Computed values

With r2SCAN+rVV10, we obtain for Bi2La2Ca in P4/mbm, tetragonal an interband part of Im ε(ω) at a photon energy of 0.5 eV of 13, an interband part of Im ε(ω) at a photon energy of 0.75 eV of 16, an interband part of Im ε(ω) at a photon energy of 1 eV of 16, an interband part of Im ε(ω) at a photon energy of 1.25 eV of 14, an interband part of Im ε(ω) at a photon energy of 1.5 eV of 13 and an interband part of Im ε(ω) at a photon energy of 2 eV of 12.
Calculations on WPr2C2 in P4_2/mnm, tetragonal with DFT-r2SCAN yield an interband part of Im ε(ω) at a photon energy of 3 eV of 12 and an interband part of Im ε(ω) at a photon energy of 5 eV of 9.8.
With DFT-r2SCAN, we obtain for Ag5BiSe5 in C2/m an interband part of Im ε(ω) at a photon energy of 0.5 eV of 33, an interband part of Im ε(ω) at a photon energy of 0.75 eV of 16, an interband part of Im ε(ω) at a photon energy of 1 eV of 9.7, an interband part of Im ε(ω) at a photon energy of 1.25 eV of 9.3, an interband part of Im ε(ω) at a photon energy of 1.5 eV of 7.4 and an interband part of Im ε(ω) at a photon energy of 2 eV of 10.
Calculations on Ga3Rh2Sc3Ge in P-62m, hexagonal with DFT-r2SCAN yield an interband part of Im ε(ω) at a photon energy of 3 eV of 16 and an interband part of Im ε(ω) at a photon energy of 5 eV of 8.2.
With DFT-r2SCAN, we obtain for Cu6Zn5Al in Cmmm an interband part of Im ε(ω) at a photon energy of 3 eV of 15 and an interband part of Im ε(ω) at a photon energy of 5 eV of 4.9.
With DFT-r2SCAN, we obtain for Pt6La2Ge in C2/m, monoclinic an interband part of Im ε(ω) at a photon energy of 0.5 eV of 41, an interband part of Im ε(ω) at a photon energy of 0.75 eV of 31, an interband part of Im ε(ω) at a photon energy of 1 eV of 31, an interband part of Im ε(ω) at a photon energy of 1.25 eV of 33, an interband part of Im ε(ω) at a photon energy of 1.5 eV of 31 and an interband part of Im ε(ω) at a photon energy of 2 eV of 23.
With DFT-r2SCAN, we obtain for AgRh2Sc3 in P4/mmm, tetragonal an interband part of Im ε(ω) at a photon energy of 3 eV of 7.4 and an interband part of Im ε(ω) at a photon energy of 5 eV of 9.9.
With DFT-r2SCAN, we obtain for PdHf2Sb3 in P-4m2, tetragonal an interband part of Im ε(ω) at a photon energy of 3 eV of 13 and an interband part of Im ε(ω) at a photon energy of 5 eV of 13.
Calculations on Rh3RuHf4 in P4/mmm, tetragonal with DFT-r2SCAN yield an interband part of Im ε(ω) at a photon energy of 0.5 eV of 50, an interband part of Im ε(ω) at a photon energy of 0.75 eV of 28, an interband part of Im ε(ω) at a photon energy of 1 eV of 13, an interband part of Im ε(ω) at a photon energy of 1.25 eV of 11, an interband part of Im ε(ω) at a photon energy of 1.5 eV of 14 and an interband part of Im ε(ω) at a photon energy of 2 eV of 9.9.
Calculations on Fe2Sc2O7 in Fd-3m with r2SCAN+U yield an interband part of Im ε(ω) at a photon energy of 3 eV of 3.8 and an interband part of Im ε(ω) at a photon energy of 5 eV of 4.1.
Calculations on CaNi4P2 in P42/mnm with DFT-r2SCAN yield an interband part of Im ε(ω) at a photon energy of 3 eV of 8.6 and an interband part of Im ε(ω) at a photon energy of 5 eV of 6.1.
Calculations on SnMgBaSb2 in Cmc2_1, orthorhombic with r2SCAN+rVV10 yield an interband part of Im ε(ω) at a photon energy of 0.5 eV of 0.70, an interband part of Im ε(ω) at a photon energy of 0.75 eV of 4.2, an interband part of Im ε(ω) at a photon energy of 1 eV of 21, an interband part of Im ε(ω) at a photon energy of 1.25 eV of 31, an interband part of Im ε(ω) at a photon energy of 1.5 eV of 18 and an interband part of Im ε(ω) at a photon energy of 2 eV of 17.